DFT results

the reaction CH3OH* → CH2OH* + H* on Ir(211) precovered with 12.8 F per nm² (1.09 nm² cell) was studied in harmonic transition-state theory on rev-vdW-DF2 (remark: this method missed its lab check on clean surfaces' barriers), where its log10 of the rate constant of the forward reaction in s⁻¹ at 200 °C equals 7.1, its log10 of the rate constant of the forward reaction in s⁻¹ at 300 °C equals 8.0, its log10 of the rate constant of the forward reaction in s⁻¹ at 400 °C equals 8.7 and its log10 k$_{b}$ (s⁻¹ per site, unit coverages) at 300 °C equals 9.6.

Within harmonic transition-state theory on optB88-vdW//rev-vdW-DF2, the reaction Mo(N(CH3)2)2* → Mo(CH3NCH2)(N(CH3)2)* + H* on Si-terminated Mo5Si3(110) (remark: the same calculation in rev-vdW-DF2 missed its lab check on barriers) is found to have a log10 of the rate constant of the forward reaction in s⁻¹ at 200 °C of 7.3, a log10 of the rate constant of the forward reaction in s⁻¹ at 300 °C of 8.3, a log10 of the rate constant of the forward reaction in s⁻¹ at 400 °C of 9.0 and a log10 k$_{b}$ (s⁻¹ per site, unit coverages) at 300 °C of 3.1.

Within harmonic transition-state theory on RPBE//rev-vdW-DF2, the reaction TiCp2* → Ti(Cp)* + (Cp)* on Si/Ti-terminated C54-TiSi2(131) (axes a < b < c) (remark: an adsorbate's ring lies on the surface, and has nearly left its metal) is found to have a log10 of the rate constant of the forward reaction in s⁻¹ at 200 °C of 6.2, a log10 of the rate constant of the forward reaction in s⁻¹ at 300 °C of 7.4 and a log10 of the rate constant of the forward reaction in s⁻¹ at 400 °C of 8.2.

C$_{2}$H$_{5}$* dissociating to CH$_{3}$CH* + H* on Al/Cu-terminated θ-CuAl$_{2}$(101) was studied in harmonic transition-state theory on rev-vdW-DF2 (remark: this method missed its lab check on barriers), where its log10 of the rate constant of the forward reaction in s⁻¹ at 200 °C equals 0.5, its log10 of the rate constant of the forward reaction in s⁻¹ at 300 °C equals 2.6, its log10 of the rate constant of the forward reaction in s⁻¹ at 400 °C equals 4.1 and its log10 k$_{b}$ (s⁻¹ per site, unit coverages) at 300 °C equals 6.9.

the reaction NH3* → NH2* + H* on Mo(110) precovered with 2.3 (EtCp) per nm² (1.75 nm² cell) was studied in harmonic transition-state theory on optB88-vdW//rev-vdW-DF2 (remark: the same calculation in rev-vdW-DF2 missed its lab check on clean surfaces' barriers), where its log10 of the rate constant of the forward reaction in s⁻¹ at 200 °C equals 7.8, its log10 of the rate constant of the forward reaction in s⁻¹ at 300 °C equals 8.7, its log10 of the rate constant of the forward reaction in s⁻¹ at 400 °C equals 9.3 and its log10 k$_{b}$ (s⁻¹ per site, unit coverages) at 300 °C equals -1.7.

the reaction Zr(cyclo[CCHCHCHCH])(N(CH3)2)3* → Zr(N(CH3)2)3* + cyclo[CCHCHCHCH]* on Al-terminated D023-ZrAl3(110) was studied in harmonic transition-state theory on r²SCAN+rVV10//rev-vdW-DF2 (remark: the same calculation in rev-vdW-DF2 missed its lab check on barriers), where its log10 of the rate constant of the forward reaction in s⁻¹ at 200 °C equals 4.3, its log10 of the rate constant of the forward reaction in s⁻¹ at 300 °C equals 5.7, its log10 of the rate constant of the forward reaction in s⁻¹ at 400 °C equals 6.7 and its log10 k$_{b}$ (s⁻¹ per site, unit coverages) at 300 °C equals 5.6.

SiClCH₃(ads) → CH₃(ads) + SiCl(ads) on HfSi(210) (Si termination, cell axes b < c < a) was studied in harmonic transition-state theory on RPBE//rev-vdW-DF2, where its log10 of the rate constant of the forward reaction in s⁻¹ at 200 °C equals -0.9, its log10 of the rate constant of the forward reaction in s⁻¹ at 300 °C equals 1.6, its log10 of the rate constant of the forward reaction in s⁻¹ at 400 °C equals 3.4 and its log10 k$_{b}$ (s⁻¹ per site, unit coverages) at 300 °C equals 11.1.

Within harmonic transition-state theory on rev-vdW-DF2, Si$_{2}$Cl$_{6}$* → SiCl$_{2}$SiCl$_{3}$* + Cl* on NbSi$_{2}$(10-12), Si-terminated, 6.5 CH$_{3}$ nm⁻² precoverage (cell cross-section 1.53 nm^2) (remark: this method missed its lab check on clean surfaces' barriers; the surface itself rearranges; the layer rearranges into a higher form than its reference, and a lower one may exist; may include a further rebuilding of the surface; no saddle, and the path may rise further; may be too fast, as any rise to the separated fragments isn't counted) is found to have a log10 of the rate constant of the forward reaction in s⁻¹ at 200 °C of -6.2, a log10 of the rate constant of the forward reaction in s⁻¹ at 300 °C of -3.2 and a log10 of the rate constant of the forward reaction in s⁻¹ at 400 °C of -1.0.